Calculated properties

Task: estimate the PBEsol on HSE06 geometries result for substitutional Pd (PdC) in cubic diamond (C) (charge +1, spin 1/2, about C3v symmetry, nucleus: Pd with 12 C at 1.85 to 2.56 Å, part of the defect, 1.86 Å from the atom with the most spin).
Answer: Voronoi atomic spin population ρ 0.202 electrons

Task: estimate the r²SCAN on HSE06 geometries result for Li replacing Ga (LiGa) in β-Ga2O3 (charge +1, spin 3/2, on the Ga site with 4 O at a mean 1.84 Å, about Cs symmetry, nucleus: Ga with 6 O at 1.93 to 2.06 Å, 4.39 Å from the atom with the most spin, mean of 2 alike) (remark: the ground state is unsure).
Answer: Voronoi atomic spin population ρ -0.007 electrons

Q: What does DD-PBE0 on HSE06 geometries give for the Pt-Li pair (Pt_{Si}–Li_{i}) in Si-I (charge -1, spin 1, about Cs symmetry, nucleus: Si with 1 Pt at 2.33 Å, 3 Si at 2.34 to 2.35 Å and 1 Li at 2.63 Å, 2.33 Å from the atom with the most spin) (remark: the ground state is unsure; sensitive to the k-mesh)?
A: The Voronoi atomic spin population ρ is 0.117 electrons.

Q: What does DD-PBE0 on HSE06 geometries give for the La-P pair (LaHf–PSi) in HfSiO4 (I41/amd) (charge -1, spin 1/2, about C1 symmetry, nucleus: Hf with 8 O at 2.11 to 2.27 Å, 3.68 Å from the atom with the most spin) (remark: this charge is never the stable one)?
A: The Voronoi atomic spin population ρ is 0.007 electrons.

Task: estimate the HSE result for Rh replacing Sn (RhSn) in tetragonal rutile SnO2 (charge +1, spin 1, about D2h symmetry, nucleus: Sn with 6 O at 2.05 to 2.14 Å, 3.72 Å from the atom with the most spin, mean of 4 alike).
Answer: Voronoi atomic spin population ρ 0.000 electrons, s-orbital spin population in the atom's PAW sphere -0.001 electrons, site-projected net spin of p character (PAW sphere) -0.001 electrons and atomic d spin population ρd (PAW sphere) 0.001 electrons

Task: estimate the HSE result for Fe replacing Si (FeSi) in zinc blende SiGe (an ordered alloy, charge 0, spin 2, about C3v symmetry, nucleus: Ge with 3 Si at 2.39 to 2.40 Å and 1 Fe at 2.47 Å, 2.47 Å from the atom with the most spin).
Answer: Voronoi atomic spin population ρ -0.064 electrons, s-orbital spin population in the atom's PAW sphere -0.002 electrons, site-projected net spin of p character (PAW sphere) -0.063 electrons and atomic d spin population ρd (PAW sphere) 0.005 electrons

Q: What does r²SCAN on HSE06 geometries give for the Cd-Fe pair (CdGa–FeGa) in wurtzite GaN (P63mc) (charge 0, spin 2, about C1 symmetry, nucleus: Fe with 4 N at 1.85 to 1.96 Å, part of the defect and with the most spin)?
A: The Voronoi atomic spin population ρ is 3.530 electrons.

Task: estimate the r²SCAN on HSE06 geometries result for the F-vacancy pair (FO–VO) in zircon-type ZrSiO4 (charge -2, spin 1/2, about Cs symmetry, nucleus: Zr with 7 O at 2.23 to 2.79 Å and 1 Si at 2.52 Å, with the most spin).
Answer: Voronoi atomic spin population ρ 0.512 electrons

Q: What does PBEsol on HSE06 geometries give for the C-Zr pair (CO–ZrSi) in α-quartz SiO2 (P3221) (charge +1, spin 1/2, about C1 symmetry, nucleus: Si with 4 O at 1.59 to 1.65 Å, 2.73 Å from the atom with the most spin) (remark: a lower, rearranged state exists)?
A: The Voronoi atomic spin population ρ is 0.008 electrons.

Q: What does PBEsol on HSE06 geometries give for a pair made of vanadium replacing Si and the H interstitial in 4H-SiC (P63mc) (4H polytype, charge 0, spin 1, on the quasi-cubic site of Si, about Cs symmetry, nucleus: Si with 4 C at 1.84 to 1.93 Å, 2.73 Å from the atom with the most spin, mean of 2 alike)?
A: The Voronoi atomic spin population ρ is 0.024 electrons.

Q: What does PBEsol on HSE06 geometries give for the F-vacancy pair (FO–VO) in alpha-quartz GeO2 (charge 0, spin 1/2, about C1 symmetry, nucleus: F with 1 Ge at 1.73 Å, part of the defect, 3.17 Å from the atom with the most spin) (remark: this charge is never the stable one)?
A: The Voronoi atomic spin population ρ is 0.009 electrons.

Q: What does HSE give for Zr on Hf's site next to a vacancy of O in monoclinic HfO2 (P21/c) (charge -1, spin 1/2, on the O site with 4 Hf at a mean 2.20 Å, about C1 symmetry, nucleus: Hf with 6 O at 2.02 to 2.28 Å, 3.28 Å from the atom with the most spin)?
A: The Voronoi atomic spin population ρ is 0.062 electrons, the site-projected net spin of p character (PAW sphere) is 0.001 electrons and the atomic d spin population ρd (PAW sphere) is 0.044 electrons.